Computed values

Task: estimate the hybrid DFT (HSE06) result for SrTm2O4 (strontium thulium oxide) [No. 62] (remark: without spin-orbit coupling).
Answer: least vertical distance from the electrons' band to the next, near its edge, in HSE06, up to 5 eV 0.48 eV

Q: What does DFT (r2SCAN) give for the (100) surface of CeMnSn [C2/m]?
A: The adsorption energy of whole H2 in r2SCAN is -0.12 eV.

Q: What does hybrid DFT (HSE06) give for CdAlAsSe [R3m]?
A: The theoretical band gap is 2.01 eV.

Task: estimate the DFT (r2SCAN) result for Fe15RuPt40 [P1].
Answer: largest atomic moment 3.46 μB, magnetisation 0.95 T, size of the spin polarisation at Fermi level 50 % and lead of parallel spins over the best other order 22 meV per magnetic atom